{"formula": "Cu-substituted Σ5 (310)[001] STGB (Ru site) of CsCl-type RuAl", "case": "GB solute coverage = 1.18 atoms nm⁻²", "xc": "RPBE", "remark": "not checked against measurements; the solute's site lies off the boundary plane; the functionals disagree on the sign", "segregation energy at the most favorable site relative to the corresponding bulk RuAl site, negative if segregating [eV]": -0.05}